Simulation summary

harmonic transition-state theory on optB88-vdW//rev-vdW-DF2 run on the reaction HCl* → Cl* + H* on Mo(110) precovered with 8.0 N per nm², 1.12 nm² cell (remark: the same calculation in rev-vdW-DF2 missed its lab check on clean surfaces' barriers; any barrier to entering the layer is left out) finished: log10 of the reaction probability per collision from the gas (300 °C, if the layer doesn't block it) = -4.8
r2SCAN run on O-deficient, Sr-doped monoclinic Hf0.5Zr0.5O2 (P21/c), 9.38% of cation sites holding Sr and 4.69% of O sites empty for charge neutrality, σ = 0, single SQS configuration, Zr15Hf14Sr3O61 (remark: not checked against measurements) finished: mean optical permittivity = 4.54
LAK on r²SCAN geometries run on amorphous indium gallium zinc oxide with an atomic ratio of In:Ga:Zn = 3:2:1, In atom (neighbours O at 2.14, 2.15, 2.15, 2.19, 2.25 and 2.27 Å; nearest metal Zn at 2.97 Å; 2.95 Å from the defect) at interstitial H (charge 0; as H on metal; nearest metals Zn at 1.7 Å, Ga at 2.5 Å, In at 2.8 Å, Ga at 2.9 Å and In at 2.9 Å) (remark: a learned potential made the glass; the isotropic part lacks core polarization; this form is never the stable one in HSE06) finished: isotropic ¹¹⁵In hyperfine coupling = -60.6 MHz, principal ¹¹⁵In hyperfine value (smallest in size) = -59.3 MHz, principal ¹¹⁵In hyperfine value (middle in size) = -59.7 MHz, principal ¹¹⁵In hyperfine value (largest in size) = -62.9 MHz
r2SCAN run on amorphous Ga2O3, Ga atom (bonded to 5 O; 2.81 Å from the defect) at an O vacancy holding two H (charge +2; as one H on metal and a hydroxyl; the missing O was bonded to 3 Ga; nearest metals Ga at 1.8 Å, Ga at 1.9 Å, Ga at 2.4 Å, Ga at 3.1 Å and Ga at 3.5 Å) (remark: such values missed their lab check; a learned potential made the glass) finished: quadrupole coupling C_Q of ⁷¹Ga = 16.3 MHz, field-gradient asymmetry η = 0.15
DD-r²SCAN run on zinc-blende SiGe, Y at the Si position, chemically ordered alloy, most stable configuration at every charge state (remark: not checked against measurements) finished: transition level above valence band (+1/0) = 0.13 eV, pressure coefficient of the transition level's height above the valence band (+1/0) = 23 meV/GPa, pressure coefficient of the transition level's depth below the conduction band (+1/0) = -40 meV/GPa
r²SCAN on r²SCAN+rVV10 geometries run on non-crystalline SiC hydrogenated to 42 at.% H (cell formula Si40C44H60), reaction Si-CH3 + NH3 → Si-NH2 + CH4 of one molecule with one Si-CH3 bond, one representative site: d(Si–C) = 1.89 Å, attacked Si neighbors 4 C, leaving C neighbors 3 H + 1 Si, ∠Si–C–X = 104°, 109°, 122° from this bond (remark: barely checked against measurements; the glass is a bond-switching model; probably about 0.2 eV too low, to judge by coupled cluster on molecules) finished: transition-state energy (relative to the free gas and the empty glass) = 2.64 eV, activation barrier (from the molecule's lowest state beside the bond) = 2.77 eV
CCSD(T)//ωB97X-D3(BJ) run on the gas-phase dissociative ionization e⁻ + TeO2Cl2 → TeO2Cl⁺ (rearranged) + Cl + 2 e⁻ (remark: not checked against measurements) finished: thermochemical threshold energy at 0 K = 11.74 eV
PBEsol run on Heusler Cu2ZrAl in Fm-3m (remark: not checked against measurements) finished: product ρλ of resistivity and mean free path (constant mean free path) = 12.1 ×10⁻¹⁶ Ω m²
r²SCAN+rVV10//rev-vdW-DF2 run on Al(C2H5)3I* + ScI2* → Al(C2H5)2I* + Sc(C2H5)I2* step on the (111) surface of Al3Sc with mixed Al/Sc termination (remark: this method puts whole depositions too far uphill; an adsorbate has partly split) finished: reaction energy (each species adsorbed separately) = -0.96 eV
r2SCAN run on wurtzite Al0.67Sc0.33N doped with 16.7% Gd on the cation sites, σ = 0, single SQS configuration, Al24Sc16Gd8N48 (remark: the same calculation in r2SCAN+rVV10 missed its lab check) finished: electromechanical coupling kt² = 21.6 %
r²SCAN+rVV10 run on hydroxylated monoclinic ZrO2(-111), with 4.5 bridging OH per nm², HfCl4 adsorbed on a full inhibitor layer of trimethoxy(propyl)silane (bound by Si(nPr)(OMe)3 + H* → SiC5H13O2* + CH4O; 2.3 per nm²), less one molecule per cell,, 1.33 nm² cell finished: shortest distance from the molecule's Cl to the surface's Zr = 2.65 Å, shortest distance from the molecule's Hf to the surface's O = 2.08 Å, height of the precursor's Hf above the undisturbed layer's top heavy atom = -3.2 Å, net Bader charge of the adsorbed molecule = -0.12 e
rev-vdW-DF2//r²SCAN+rVV10 run on amorphous HfO2 with 6.7×10¹⁴ OH/cm², reaction O-H* + Ru(EtCp)2 → O-Ru(EtCp)* + EtCpH (Ru(EtCp)2 = bis(ethylcyclopentadienyl)ruthenium) at a full inhibitor layer of (dimethylamino)trimethylsilane (bound by SiMe3(NMe2) + H* → SiC3H9* + C2H7N; 2.5 per nm²), less one molecule per cell,, surface cell area 1.19 nm² (remark: not checked against measurements; from a constrained structure, not a true saddle; one patch of a glass that a learned potential made) finished: transition-state energy (relative to the separated reactants) = 1.49 eV, activation barrier (from the adsorbed state) = 2.40 eV, shift of the transition-state energy by the inhibitor (inhibited less uninhibited surface, each at its best site) = 0.68 eV